r2SCAN-D4//ωB97X-D3(BJ) run on gas-phase ion-pair formation e⁻ + MoO2Cl2(NMe3) → MoO2Cl(NMe3)⁺ + Cl⁻ + e⁻ (remark: not checked against measurements) finished: thermodynamic threshold energy at 0 K = 6.77 eV
optB88-vdW//PBE0-D3(BJ) run on gas-phase reaction Ir(hfac)(CO)2 → Ir(CF3)(CO)2 + CF3C(O)CHCO, hfac: hexafluoroacetylacetonate (remark: the same calculation in ωB97M-V missed its lab check on main-group barriers; the saddle lies below the separated products; a bond opens before this saddle, over an unknown barrier) finished: activation enthalpy of an individual reaction step at 298 K = 220.2 kJ/mol
RPBE ΔSCF on r2SCAN+rVV10 geometries run on bare CoSi2(111), ending in a Si-Co-Si trilayer, C atom (in CO; bonded to O, and to Co of the surface) of reacted Mo(CO)6 (split into C5MoO5 (on Co and Si) and CO (on Co)), coverage 0.91 per nm² (remark: not checked against measurements; other products may be lower) finished: chemical shift ΔEb of the C 1s photoelectron line after adding the work function of the surface without adsorbates, taking C attached to O and Mo in gas-phase Mo hexacarbonyl as zero = -2.17 eV
HSE06-D3(BJ)//r2SCAN+rVV10 run on amorphous InGaZnO4 with 6.9 OH per nm², reaction O-H* + Ru(tmm)(CO)3 → O-Ru(CO)3(tmm·H)* (Ru(tmm)(CO)3 = tricarbonyl(trimethylenemethane)ruthenium) at a full inhibitor layer of butanethiol (bound by BuSH + OH* → C4H9S* + H2O; 5.2 per nm²), less one molecule per cell,, 1.16 nm² cell (remark: not checked against measurements; one patch of a glass that a learned potential made; the slab has a lower form) finished: reaction energy to the adsorbed products, relative to the separated reactants = 2.20 eV
DD-PBE0 on r2SCAN geometries run on single interstitial Y atom in a-Si₄O₅N₂, q = +1, EF = Eg/2 above the VBM, average of the lowest-energy sites of all cells (remark: not checked against measurements; a learned potential made the glass) finished: E_sol vs. isolated Y atom = -6.16 eV
rev-vdW-DF2 run on single C-for-Ru substitution in the uppermost atomic plane of Ru(101̄1), C displaced from the lattice site after relaxation (remark: this method missed its lab check on pure metals) finished: C-on-Ru formation energy E_form (chemical potentials: gas-phase CH₄ − 2 H₂ for C, elemental solid for Ru) = 1.94 eV, segregation energy E_seg with respect to the same type of site at a depth of 4.4 Å (negative if this site is favoured) = -2.61 eV
r2SCAN+rVV10 run on a free-standing (110) film of 4 cation layers cut from tetragonal (P42/nmc) ZrO2, indexed on a 3.6 × 3.6 × 5.2 Å cell, in-plane lattice relaxed, with areas as cut, bare, held to its symmetry (remark: the same calculation in HSE06 missed its lab check; keeps its phase only while its symmetry is held; the k-mesh can miss a band edge) finished: E_vac − E_VBM(bulk) averaged over both surfaces = 8.26 eV
RPBE on r2SCAN+rVV10 geometries run on Ti adatom on free-standing monovacancy graphene (one C atom missing) (remark: the same calculation in r2SCAN+rVV10 missed its lab check) finished: binding energy at the most stable site, relative to the free atom (positive = bound) = 7.33 eV, transition-state energy for penetration relative to the free atom = -3.72 eV, energy change from an adatom on the pristine sheet to the most stable site = -6.20 eV, energy at the top of the pass-through path measured from the adatom state on the pristine monolayer = -2.59 eV